DFT results

When the lithium nickel aluminum oxide LiNi₃AlO₅ (C2/m, #12) (start: r²SCAN) is calculated with spin-polarised G0W0 from r²SCAN (with PBEsol+U's spin-orbit coupling added), the r2SCAN+G0W0 band gap with SOC is 4.12 eV, the CBM exchange splitting Δ_ex (G₀W₀/r²SCAN + SOC) is 0.00 eV and the position of the lowest empty d state relative to the CBM from r²SCAN-based G₀W₀ with spin-orbit coupling is 0.00 eV. When BiSc(BO₃)₂ (R3̄, #148) is calculated with r²SCAN+rVV10, the modulus of elasticity in shear is 64 GPa and the Young's modulus E is 169 GPa.